{"formula": "alpha-GeSe", "sg": "No. 62", "case": "nickel in an interstitial position (Niᵢ)", "xc": "r²SCAN+rVV10 with HSE06 band edges", "remark": "a lower state may be missing; such peaks were too low in GaN", "emission peak if radiative (electron capture at charge +1) [eV]": 0.68}
{"formula": "α-Si₃N₄", "sg": "No. 159", "case": "manganese in an interstitial position (Mnᵢ)", "xc": "r²SCAN with HSE06 band edges", "remark": "a lower state may be missing; such peaks were too low in GaN", "emission peak if radiative (hole capture at charge +1) [eV]": 2.70}
{"formula": "tetragonal TiBaO₃", "sg": "No. 99", "case": "arsenic incorporated on the oxygen sublattice (AsO), 1b site, CN = 2 (Ti), d_avg = 2.05 Å", "xc": "r²SCAN with HSE06 band edges", "remark": "the perfect host is probably unstable at 0 K; a charge may not be stable; such peaks were too low in GaN; this method missed its lab check on levels", "emission peak if radiative (hole capture at charge -1) [eV]": 1.68}
{"formula": "ferroelectric orthorhombic HfO₂", "case": "bismuth incorporated on the hafnium sublattice (BiHf)", "xc": "r²SCAN with HSE06 band edges", "remark": "such peaks were too low in GaN; this method missed its lab check on levels", "emission peak if radiative (electron capture at charge +1) [eV]": 3.12}
{"formula": "zircon-type ZrSiO₄", "case": "lanthanum incorporated on the silicon sublattice (LaSi)", "xc": "r²SCAN with HSE06 band edges + a polaron self-interaction correction", "remark": "a charge may not be stable; such peaks were too low in GaN; this method missed its lab check on levels", "emission peak if radiative (electron capture at charge 0) [eV]": 3.26}
{"formula": "tetragonal HfSiO₄", "sg": "No. 141", "case": "carbon in an interstitial position (Cᵢ)", "xc": "r²SCAN with HSE06 band edges", "remark": "a lower state may be missing; such peaks were too low in GaN", "emission peak if radiative (hole capture at charge +1) [eV]": 1.71}
{"formula": "cubic Y2O3", "sg": "Ia-3", "case": "Pt on Y's site, on the 24d site with 6 O neighbours at a mean 2.28 Å", "xc": "r²SCAN with HSE06 band edges", "remark": "a charge may not be stable; such peaks were too low in GaN", "emission peak if radiative (electron capture at charge 0) [eV]": 1.66}
{"formula": "beta-Ga2O3", "sg": "C2/m", "case": "Ba on Ga's site, on the 4i site with 4 O neighbours at a mean 1.85 Å", "xc": "r²SCAN with HSE06 band edges + a polaron self-interaction correction", "remark": "such peaks were too low in GaN; this method missed its lab check on levels", "emission peak if radiative (electron capture at charge 0) [eV]": 1.14}
{"formula": "h-BN", "sg": "P63/mmc", "case": "Ru on B's site", "xc": "r²SCAN+rVV10 with HSE06 band edges", "remark": "such peaks were too low in GaN", "emission peak if radiative (hole capture at charge -1) [eV]": 2.63}
{"formula": "orthorhombic Sb2Se3", "sg": "Pnma", "case": "H on Se's site, on the 4c site with 3 Sb neighbours at a mean 2.87 Å", "xc": "r²SCAN+rVV10 with HSE06 band edges", "remark": "such peaks were too low in GaN; this method missed its lab check on levels", "emission peak if radiative (hole capture at charge -1) [eV]": 0.39}
{"formula": "triclinic ordered Hf₀.₅Zr₀.₅O₂", "sg": "No. 2", "case": "chromium incorporated on the hafnium sublattice (CrHf), atomically ordered alloy", "xc": "r²SCAN with HSE06 band edges", "remark": "such peaks were too low in GaN; this method missed its lab check on levels", "emission peak if radiative (electron capture at charge 0) [eV]": 2.41}
{"formula": "Ta3N5", "sg": "Cmcm", "case": "interstitial Ti", "xc": "r²SCAN with HSE06 band edges", "remark": "a lower state may be missing; a charge may not be stable; such peaks were too low in GaN", "emission peak if radiative (hole capture at charge +3) [eV]": 0.89}